{"compound": "intermetallic Sr₂Rh₂Cu₃", "space_group": "#12", "method": "r2SCAN", "mean Bader charge (Sr) [e]": 1.31, "mean Bader charge (Rh) [e]": -0.91, "mean Bader charge (Cu) [e]": -0.26}
{"compound": "TlNiInBr₆ (thallium nickel indium bromide)", "space_group": "#149", "method": "r²SCAN+U+rVV10", "mean Bader charge (Tl) [e]": 0.73, "mean Bader charge (Ni) [e]": 1.03, "mean Bader charge (In) [e]": 1.53, "mean Bader charge (Br) [e]": -0.55}
{"compound": "LaPtGe₃ (lanthanum platinum germanide)", "space_group": "#107", "method": "r2SCAN", "mean Bader charge (La) [e]": 1.62, "mean Bader charge (Pt) [e]": -1.23, "mean Bader charge (Ge) [e]": -0.13}
{"compound": "Zr3Fe2Co", "space_group": "P4/mmm", "method": "r2SCAN", "mean Bader charge (Zr) [e]": 1.27, "mean Bader charge (Fe) [e]": -1.26, "mean Bader charge (Co) [e]": -1.29}
{"compound": "Ti3ZnAl", "space_group": "Cmcm", "method": "r2SCAN", "mean Bader charge (Ti) [e]": 0.59, "mean Bader charge (Zn) [e]": -1.27, "mean Bader charge (Al) [e]": -0.50}
{"compound": "intermetallic La₂Ir₂Ga₃", "space_group": "#12", "method": "r2SCAN", "mean Bader charge (La) [e]": 1.43, "mean Bader charge (Ir) [e]": -1.51, "mean Bader charge (Ga) [e]": 0.05}
{"compound": "intermetallic Ti₃CrPd₁₂", "space_group": "#123", "method": "r2SCAN", "mean Bader charge (Ti) [e]": 1.59, "mean Bader charge (Cr) [e]": 0.96, "mean Bader charge (Pd) [e]": -0.48}
{"compound": "intermetallic La₄AgGa", "space_group": "#124", "method": "r2SCAN", "mean Bader charge (La) [e]": 0.53, "mean Bader charge (Ag) [e]": -0.93, "mean Bader charge (Ga) [e]": -1.17}